Simulation summary

r2SCAN+rVV10 predicts that Mo2Ta2O11 (R-3m, #166) has an electron effective mass of 0.87 m_e.

r2SCAN+rVV10 gives AlS (R3m) an electron effective mass of 0.57 m_e.

r²SCAN gives CdAsP (I2_12_12_1, #24) an electron effective mass of 0.27 m_e.

r²SCAN gives HgMoO4 (I41/a) an electron effective mass of 0.61 m_e.

r2SCAN, without spin-orbit coupling predicts that CuZn4PS3 (P3m1) has an electron effective mass of 0.22 m_e.

r²SCAN gives CdMgO2 (R-3m, #166) an electron effective mass of 0.26 m_e.

r²SCAN gives Zr2In7Se6Cl9 (P-6, #174) an electron effective mass of 1.21 m_e.

r2SCAN+D4 gives HgAgSBr (Pmma, #51) an electron effective mass of 0.34 m_e.

r²SCAN predicts that YKS2 (R-3m, #166) has an electron effective mass of 0.59 m_e.

r²SCAN gives CsAgPdCl6 (F-43m) an electron effective mass of 0.39 m_e.

r²SCAN predicts that BiCl3 (Cmcm, #63) has an electron effective mass of 0.57 m_e.

r2SCAN+rVV10 gives SnKSb (P6_3mc, #186) an electron effective mass of 0.27 m_e.